{"compound": "Y3SeBr7", "space_group": "P3m1", "method": "r²SCAN+rVV10", "exfoliation energy [meV/Å²]": 11.1, "layer exfoliation energy (ΔE_exf) [meV/atom]": 58, "vacuum potential jump across the isolated layer [eV]": 0.26, "layer thickness d (between outermost atomic centres) [Å]": 3.20}
{"compound": "BaAg2C2O6", "space_group": "P-3", "method": "r²SCAN+rVV10", "exfoliation energy [meV/Å²]": 22.0, "layer exfoliation energy (ΔE_exf) [meV/atom]": 54, "E_exf (lower-energy stacking) [meV/Å²]": 31.7, "monolayer ionization energy [eV]": 5.97}